Computed values

With r²SCAN+rVV10, we obtain for the reaction 1/2 Cl2(g) → Cl(surface) on initially bare Si(100), with buckled dimers (p(2×2)), after adsorbing 6.8 Cl per nm² (1.18 nm² cell) (remark: this method missed its lab check on metals) a mean differential reaction energy over the range from zero to this coverage of -2.85 eV and a coverage-averaged reaction energy, 5.1 nm⁻² → this coverage of -2.87 eV.

With rev-vdW-DF2//r²SCAN+rVV10, we obtain for the reaction NH3(g) → N(surface) + 3/2 H2(g) on initially bare Cu(100), after adsorbing 15.8 N per nm² (1.01 nm² cell) (remark: r2SCAN+rVV10 missed its lab check; a rebuilt layer, which a real surface needn't reach) a mean differential reaction energy over the range from zero to this coverage of 1.70 eV.

Calculations on the reaction N(surface) + 3/2 F2(g) → 3 F(surface) + 1/2 N2(g) on (10-10)-oriented β-phase Si<sub>3</sub>N<sub>4</sub> with 3 F in place of each of 4.5 N atoms per nm² of its originally bare surface (1.32 nm² cell) with r²SCAN+rVV10 (remark: not checked against measurements; a rebuilt layer, which a real surface needn't reach) yield a mean differential reaction energy over the range from zero to this coverage of -13.32 eV.

With r²SCAN+rVV10, we obtain for the reaction H2S(g) → S(surface) + H2(g) on initially bare Al(110), after adsorbing 13.3 S per nm² (0.90 nm² cell) (remark: this method missed its lab check; a rebuilt layer, which a real surface needn't reach) a mean differential reaction energy over the range from zero to this coverage of -1.88 eV.

With RPBE//r²SCAN+rVV10, we obtain for the reaction OH(surface) + 1/2 Br2(g) → Br(surface) + 1/2 O2(g) + 1/2 H2(g) on amorphous HfO<sub>2</sub> with 6.7 Br per nm² put in place of OH, relative to a starting surface with 6.7 OH per nm² (1.20 nm² cell) (remark: not checked against measurements; a rebuilt layer, which a real surface needn't reach; one patch of a glass that a learned potential made) a mean differential reaction energy over the range from zero to this coverage of 1.81 eV.